With r²SCAN+rVV10, we obtain for the band of the bend of OH bonded to Si (the higher in wavenumber of 2 such; 2 modes per cell) at the reacting site before the step O-H* + O-MoCl4* → (O)2MoCl3* + HCl (earlier: MoCl5 binds at O-H and loses Cl as HCl) on amorphous SiO2 with 4.1 OH per nm² (1.5 nm² cell) (remark: such values missed their lab check in r2SCAN+rVV10; one small patch, and a learned potential made the glass) a harmonic wavenumber of the band's lowest mode of 877 cm-1 and a harmonic wavenumber of the band's highest mode of 896 cm-1.